Computed values

HCHO(a) → HCO(a) + H(a) on the Si-terminated (110) face of Mo$_5$Si$_3$ by rev-vdW-DF2 -> transition-state C–H bond length for the bond being broken 1.68 Å, imaginary frequency of the transition state (magnitude, rigid slab) 939 1/cm, net Bader charge on the adsorbate in the activated complex -1.68 e, zero-point energy contribution to the forward activation barrier -0.17 eV